HSE06+D3 gives Pb2SnClF5 [P4mm] a calculated Eg (direct) of 4.26 eV, a mass per unit volume of 7.14 g/cc and an energy relative to the most stable decomposition products of 18 meV atom⁻¹.